First-principles data

- InMe3 adsorbed on Si(111), with one H on each top Si atom, non-dissociative adsorption, θ = 0.87 nm⁻²: r²SCAN+rVV10 shortest In(adsorbate)-H(surface) bond length 2.31 angstrom